triclinic H2InIBr4 in P1 was studied in r2SCAN+D4, where its formation energy from the elements equals -0.69 eV/atom.